DFT results

CH3C(CH3)N surface species on a CoSi2(111) slab with silicon termination was studied in rev-vdW-DF2, where its shortest interfacial N–Si bond, adsorbate N to surface Si equals 1.77 Å, its shortest interfacial N–Co bond, adsorbate N to surface Co equals 1.94 Å, its d(C–C) in the adsorbate equals 1.50 Å and its C–N bond length in the adsorbate equals 1.29 Å.

CH3CH(CH3)N adsorbed on the Ni/Si-terminated NiSi(111) surface was studied in rev-vdW-DF2, where its shortest interfacial N–Si bond, adsorbate N to surface Si equals 1.77 Å, its d_max(C-C) within the adsorbate equals 1.53 Å and its C–N bond length in the adsorbate equals 1.48 Å.

(CH3)3CN adsorbed on Si-terminated tetragonal MoSi2(112) precovered with 7.3 N per nm² (1.24 nm² cell) was studied in rev-vdW-DF2 (remark: the surface itself rearranges; an adsorbed state may be short-lived; the layer has a lower arrangement that the search missed; may include a further rebuilding of the surface), where its shortest interfacial N–Si bond, adsorbate N to surface Si equals 1.78 Å, its d_max(C-C) within the adsorbate equals 1.54 Å and its C–N bond length in the adsorbate equals 1.49 Å.